Simulation summary

## 4H-SiC, C-site Te, 4H, C(k) site, q = +2
HSE06 results
remark: from a small supercell, whose images affect the defect strongly
smallest eigenvalue of the on-site force-constant matrix of Te: 25.9 eV/Å²
on-site IFC of Te (intermediate axis): 25.9 eV/Å²
on-site IFC of Te (stiffest axis): 26.3 eV/Å²